First-principles data

At the DFT-PBE level, Si$_2$GeC (P-4m2, no. 115) (remark: doubtful: the cell and its end members may not have kept one structure) shows an enthalpy of mixing ΔH$_{mix}$ from the F-43m end members SiGe and SiC of 426.6 meV/atom.